Computed values

* Ca6 Ge2 O1 (#14): r²SCAN density 2.96 g/cm³, energy above competing phases 65 meV/atom, cohesive energy 3.71 eV/atom
* Fe6 In1 N2 Zn1 (#225): PBEsol largest atomic moment 1.52 μB, magnetisation 1.04 T, size of the spin polarisation at Fermi level 33 %, lead of parallel spins over the best other order 18 meV per magnetic atom
* Al6 Pr1 Y1 (#187): r²SCAN share of the equilibrium shape on {0001} 2.6 %
* SrPdIn2 (Cmcm), (112) surface: r²SCAN surface energy 0.78 J/m2
* N2 O6 Sr1 (#205): r²SCAN density 3.00 g/cm³, energy above competing phases -354 meV/atom, cohesive energy 4.33 eV/atom [observed: density 2.986 g/cm³]
* Fe3In (Pm-3m): r²SCAN density 8.43 g/cm³, energy above competing phases 143 meV/atom, cohesive energy 3.96 eV/atom, states at Fermi level 0.55 per eV per atom
* Be (20-21) surface (#194): r2SCAN+rVV10 surface energy 2.11 J/m2 [observed: Be (hcp, P63/mmc): mean surface energy 1 J/m²]
* CuGa2AsTe2 (I-4m2): HSE06 theoretical least direct gap 0.94 eV
* WGeAs (C2/m): LDA formation energy -0.10 eV/atom
* ordered Cd0.5Zn0.5SiAs2 (#82): r²SCAN volume 22.7 Å³/atom
* Ti7Sn3O20 (Cmmm), P on Ti's site: the study of a defect in HSE06 (with r2SCAN's lattice and size correction) defect's deepest level by HSE06, from the nearer band edge 0.34 eV, P's donor level below the conduction-band bottom, by HSE06 0.34 eV
* Al1 Ir1 Sr2 (#160): r²SCAN volume 33.2 Å³/atom
* ordered In0.5Ga0.5AlO3 (#15): G₀W₀@r2SCAN theoretical band gap by G0W0 4.60 eV
* Ge1 Ti1 (#225): r²SCAN volume 17.3 Å³/atom
* ordered Sn0.75Si0.25 (102) surface (#115): r2SCAN+rVV10 surface energy 0.86 J/m2
* Li3Ba2NbN4 (C2/c): r2SCAN+rVV10 elongation of the equilibrium shape 1.06, flatness of the equilibrium shape 1.282, share of the equilibrium shape on its main form of face 30 %, mean surface energy of the equilibrium shape 0.94 J/m², formation energy of a 5 nm particle -0.914 eV per atom, sphericity of the equilibrium shape 0.91
* Au1 Ga1 Sr1 (#62): r2SCAN+rVV10 shear modulus 24 GPa, Young's modulus 64 GPa
* orthorhombic ZnGeN2 (#33): an optimally tuned hybrid (PBE-based, with a spin-orbit correction) theoretical excess of the least direct gap over the band gap, by the optimally tuned hybrid 0.00 eV
* Al3 La4 O10 (001) surface (#139): r2SCAN+rVV10 work function 2.93 eV
* La5 Nb2 O12 (#12): r²SCAN formation energy -3.52 eV/atom
* Al1 Li1 Mg1 Pt1 (#216): PBEsol density 7.11 g/cm³, energy above competing phases -2 meV/atom, states at Fermi level 0.32 per eV per atom
* C3 Ta2 Zr1 (010) surface (#71): r²SCAN work function 3.32 eV
* O5 Sc4 (100) surface (#87): r²SCAN surface energy 1.35 J/m2
* Ge2 Mn2 Y1 (001) surface (#139): RPBE adsorption energy of O by RPBE -1.34 eV, adsorption energy of N by RPBE -0.36 eV, adsorption energy of N less that of O by RPBE 0.975 eV
* Hf4NiIr (I422): r²SCAN (remark: the magnetic order is undecided) magnetic moment 0.08 μB/atom
* N1 Nd3 S3 (#62): r2SCAN+rVV10 volume 22.9 Å³/atom
* Na1 Se3 Sn2 (010) surface (#12): r2SCAN+rVV10 work function 4.15 eV
* Hg2 O3 Zn1 (#36): r²SCAN magnetic moment 0.00 μB/atom
* 3R-AgInO2: r²SCAN density 7.17 g/cm³, energy above competing phases -31 meV/atom, cohesive energy 3.97 eV/atom
* O12 Ru4 Zn3 (#204): r²SCAN largest atomic moment 1.31 μB, magnetisation 0.57 T, size of the spin polarisation at Fermi level 100 %, lead of parallel spins over the best other order 37 meV per magnetic atom
* stibnite Sb2S3 (100) surface (#62): the study of adsorption in HSE06+D4 (starting from r2SCAN+rVV10's structures) adsorption energy of CO by HSE06+D4 -0.21 eV
* Ag1 W31 (111) surface (#225): r²SCAN surface energy 3.52 J/m2